H-terminated Ge(111) (one H per surface Ge atom), etch step (*Ge)3GeH + Br2(g) → (*Ge)3GeBr + HBr(g) (Br2 replacing H), A_cell = 1.25 nm² / r2SCAN+rVV10 / Δμ per cell along the outward normal (final minus initial surface, any gaseous product removed) -0.21 e Å
reaction Al(CH3)2Cl* → Al(CH3)Cl* + CH3* on Al-terminated RuAl(100) precovered with 1.9 chd per nm², 1.61 nm² cell, chd: 1,3-cyclohexadiene / harmonic transition-state theory on rev-vdW-DF2 (remark: this method missed its lab check on clean surfaces' barriers; may be too fast, as any rise to the separated fragments isn't counted) / log10 of the rate constant of the forward reaction in s⁻¹ at 200 °C 3.5 / log10 of the rate constant of the forward reaction in s⁻¹ at 300 °C 5.2 / log10 of the rate constant of the forward reaction in s⁻¹ at 400 °C 6.5 / log10 of the reactive sticking coefficient at 300 °C, neglecting site blocking by the layer 0.0
B_Si associated with H near the HfO2/SiO2/Si0.75Ge0.25(001) interface, Si0.75Ge0.25 strained to Si, depth 0.0 Å in Si0.75Ge0.25 from interface 1, upper Si0.75Ge0.25(001)/SiO2 interface / hybrid DFT (HSE06) (remark: one site in one model; not checked against measurements) / defect passivation energy with a reservoir of H2 molecules and a mid-gap Fermi level in Si0.75Ge0.25 (negative for an exothermic reaction) -0.77 eV
unmodified gold (111), ordered monolayer of the sulfonic acid C18H38O3S (R-SO3H → RSO3* + ½ H2, R = octadecyl), 4.58 molecules/nm², 1 per cell / BEEF-vdW on rev-vdW-DF2 geometries (remark: not checked against measurements; without the herringbone reconstruction) / monolayer formation energy per molecule from the uncoated substrate and the vapor (negative values favorable) -0.90 eV / bare-surface work function Φ0 5.33 eV
monoclinic Ga2O3, iron-on-gallium substitution complexed with a tin-on-gallium substitution, charge-state-specific ground-state geometry / hybrid DFT (HSE06) (remark: the supercell may bias an open shell's anisotropy; not checked against measurements) / ε(+1/0) − E_VBM at ΔV/V = -1.5% (hydrostatic) 3.366 eV / ε(+1/0) − E_VBM at ΔV/V = +1.5% (hydrostatic) 3.274 eV / Fermi level above EV at which the stable charge state changes between +1 and 0, with -2% biaxial strain in the (001) plane 3.426 eV / Fermi level above EV at which the stable charge state changes between +1 and 0, with +2% biaxial strain in the (001) plane 3.091 eV / (+1/0) charge transition level above the VBM at -1% strain under uniaxial stress along [100] 3.329 eV / (+1/0) charge transition level above the VBM at +1% strain under uniaxial stress along [100] 3.309 eV
step Ni(C2H5)Cl* + H* → NiCl* + C2H6* on Ni2Al3(10-11) with Al termination / optB88-vdW//rev-vdW-DF2 (remark: this method puts whole depositions too far uphill) / reaction energy with each species adsorbed separately 0.10 eV
bare 2×2 adatom–rest-atom reconstructed (111) face of Si, surface Si atom (bonded to 3 Si, and to C of the adsorbate; 1.1 Å below the adsorbate-free surface's top heavy atom) beside intact adsorbed acetic acid, surface coverage 0.65 nm⁻² / HSE06 ΔSCF on r2SCAN+rVV10 geometries (remark: the real surface's full reconstruction is left out; at best metastable, as a reacted form is lower; a bond of the surface opens) / Si 2p3/2 BE (vs. E_vac of the adsorbate-free surface, one-point calibration to experiment) 104.35 eV / Si 2p3/2 chemical shift referenced to the substrate's own Si 2p3/2 line 0.25 eV
rock-salt MgO, interstitial aluminum atom, charge state +1 / PBEsol (partly with r2SCAN force constants) + T-matrix (remark: not checked against measurements; the defect's scattering is probably a little low; a charged defect's resonance can depend on the cell's size) / lowest phonon resonance frequency (sharp or broad resonance) in the scattering phase shifts 3.9 THz
Bi_Zr substitutional defect in amorphous Ru50Zr50, site-averaged / PBEsol on r2SCAN geometries (remark: not checked against measurements; a learned potential made the glass; only 1 site gave a value; sites were chosen for an easy hop of the host's atom) / dopant–vacancy pair binding energy, adjacent Zr vacancy, positive if attractive 0.33 eV / jump barrier into an adjacent zirconium vacancy 0.26 eV
baddeleyite (ZrO2), silicon-on-zirconium substitution complexed with an oxygen-site vacancy, charge +2, at a 4-fold site of O and a 3-fold site of O, C1 symmetry, local vibrational mode: the 2nd highest of 2 / DFT (r2SCAN) (remark: its lab check passed, but had no case like this; may lie within the host's longitudinal optical band) / harmonic vibrational frequency 832 1/cm / harmonic wavenumber for ²⁸Si → ³⁰Si isotopic substitution at the Si atom of the defect 824 1/cm / ¹⁸O-labelled mode wavenumber in the harmonic approximation (label replacing one ¹⁶O at 1.67 Å from the Si of the defect) 817 1/cm
H_i point defect near the interface of a-La2O3 on a-SiO2, amorphous La2O3 layer, 1.8 Å away from interface 2, bonded to 1 oxygen when the charge is +1 and to 3 lanthanum when it is -1 / TASK (remark: one site in one model; shallow levels aren't counted; includes a wider rearrangement of the stack) / stable charge state at the a-La2O3 VBM 1 e / thermodynamically stable charge state for EF at the a-La2O3 CBM -1 e
amorphous Ga-Zn mixed oxide with a molar Ga-to-Zn ratio of 5:1, Ga atom (bonded to 4 O; 3.81 Å from the defect) at interstitial H (charge -1; as H on metal; nearest metals Ga at 1.5 Å, Zn at 2.1 Å, Ga at 2.5 Å, Ga at 2.8 Å and Ga at 2.9 Å) / DFT (r2SCAN) (remark: such values missed their lab check; a learned potential made the glass; usually not the lowest form at this charge; the sign means little, as η is near 1) / ⁷¹Ga quadrupolar coupling constant C_Q 20.1 MHz / quadrupole asymmetry parameter η 0.96
TaN in Fm-3m, freestanding nanowire (growth direction [111], diameter 0.65 nm), wire stoichiometry Ta12N12, 24 atoms in the 1D unit cell / DFT (r2SCAN) / N_broken/N_bulk for bonds no longer than 2.64 Å in the ideal cut 33 % / proportion of under-coordinated atoms in the unrelaxed, as-cut geometry 75 %
amorphous In-Ga mixed oxide with a molar In-to-Ga ratio of 1:5, Ga atom (bonded to 4 O; to 5 O without the defect; 3.92 Å from the defect) at an O vacancy holding one H (charge -1; as H on metal; the missing O was bonded to 3 Ga; nearest metals Ga at 1.8 Å, Ga at 1.8 Å, Ga at 2.6 Å, Ga at 3.4 Å and Ga at 3.5 Å) / LAK on r2SCAN geometries (remark: such values missed their lab check; a learned potential made the glass; metals trap two of the electrons, and in HSE06 such forms are almost never as stable as charge +1; includes a lasting rearrangement of the glass) / ⁷¹Ga quadrupolar coupling constant C_Q -25.0 MHz
H_i defect in amorphous In-Nb oxide, cation ratio In:Nb = 5:1, site-averaged / HSE06 (relaxed in HSE06) (remark: a learned potential made the glass; not checked against measurements; in r2SCAN it would probably ionise first at some sites) / lowest barrier for a single H hop between metal atoms, charge state -1 0.96 eV
1 ML H(fcc)/Ru(0001), C atom (in C8H21HfO4; bonded to 2 H, O and C; C-O 1.45 Å, C-C 1.51 Å) of reacted Hf(OEt)4 (turned into C8H21HfO4 (with H from the slab, on Ru)), surface coverage 0.63 nm⁻² / r2SCAN+rVV10 (remark: other products may be lower) / d_C-H 1.09 angstrom / z − z(top heavy atom of the adsorbate-free surface) 3.6 angstrom